Calculated properties

## zinc-blende HgSe (F$\bar{4}$3m, No. 216)
r2SCAN+D4 results
bulk modulus: 52 GPa
experiment: bulk modulus = 53.8 GPa

## Ba$_{4}$Sr$_{4}$PbFe$_{4}$Sn$_{2}$O$_{16}$Cl$_{6}$ (P$\bar{4}$m2, No. 115)
r2SCAN+U results
bulk modulus: 61 GPa

## CaAlAsO$_{4}$ (Ccc2, No. 37)
r²SCAN results
bulk modulus: 77 GPa

## KBa$_{11}$Ru$_{3}$OsH$_{24}$O$_{3}$F (Pm, No. 6)
r²SCAN results
bulk modulus: 53 GPa

## Mg$_{2}$Zr$_{6}$CN$_{7}$ (Fm$\bar{3}$m, No. 225)
r²SCAN results
bulk modulus: 240 GPa

## Na$_{2}$SnS$_{2}$F$_{2}$ (R$\bar{3}$m, No. 166)
r²SCAN results
bulk modulus: 29 GPa

## TlAlGe$_{2}$O$_{6}$ (I4$_{1}$/a, No. 88)
r²SCAN results
bulk modulus: 47 GPa

## CaLa3Si8 (P6/mmm)
PBEsol results
bulk modulus: 78 GPa